* In3Te4 (R-3m): r²SCAN (remark: on (0001)) U_PZC from r2SCAN 0.35 V, EDL capacitance computed with the r2SCAN functional 10.9 μF/cm²
* Ti5Nb2Mo5 (C2/m): r²SCAN rigidity modulus 53 GPa, modulus of elasticity 146 GPa
* GdMn2O5 (Pbam): a search for hops corrected in HSE06 (with a learned potential, which alone relaxed some or all structures) HSE06 3D percolation barrier for interstitial H migration 1.025 eV
* K2NiP2 (Cmcm): HSE calculated band gap E_g 1.8 eV
* Sc3CoC4 (Immm): r²SCAN calculated band gap E_g 0.0 eV [lab value: band gap = 0 eV (a metal, no gap)]
* Zn3Ta2O8 (C2/c): r²SCAN energy of the self-trapped electron level below the conduction band edge 1.45 eV, electron self-trapping energy 0.40 eV
* MnB12S11O54 (P1): r²SCAN+rVV10 (remark: the magnetic order is undecided) largest local moment 0.76 μ_B, magnetic polarization J 0.01 T, energetic preference for ferromagnetism over the lowest-lying alternative ordering 0.0 meV per magnetic atom
* CaMg2Ni9 (R-3m): r²SCAN mass per unit volume 6.54 g/cm^3, energy relative to the most stable decomposition products -2 meV/atom, atomisation energy per atom 4.07 eV per atom, DOS(E_F) 0.75 per eV per atom